Cs3CuBr2F3 (P-1, No. 2) was studied in r²SCAN, where its computed E_g (direct) equals 1.37 eV.
Li2NbReAl2 (P4/nmm, No. 129) (spin polarization neglected) was studied in r²SCAN, where its G-modulus equals 35 GPa and its modulus of elasticity equals 80 GPa.
Within r2SCAN+U, LiBe2CrO4 (P3m1, No. 156) is found to have a formation enthalpy of -2.7 eV/atom.
ordered Ba0.25Sr0.75O (Pm-3m, No. 221) was studied in r²SCAN, where its mean atomic volume equals 18 Å³ per atom.
Within PBE, Cr3Sb4O6F6 (I23) is found to have a magnetic moment of 0.6 μB/atom.
Within HSE06, CsBiF6 (R-3, No. 148) is found to have a computed energy band gap of 5.3 eV.
Within r²SCAN, TiReO4 (Cmmm) is found to have a mean atomic volume of 11 Å³ per atom.
CmHfTa3C5 (P21/m) was studied in r²SCAN, where its G-modulus equals 190.2 GPa and its modulus of elasticity equals 459 GPa.